crystal  symmetry  method  remark  formation energy [eV/atom]
Ag2 As1  P4/nmm, #129  PBEsol  -  0.1
Au4 Ba2 Cd2 Li1 Zn1  C222, #21  LDA  doubtful: it includes the strain energy of another functional's geometry  -0.5